DFT results

Within SevenNet-0 (machine-learned potential), orthorhombic indium bismuth selenide (In₂BiSe₄) (Imma) is found to have a formation energy per atom of -0.45 eV atom⁻¹.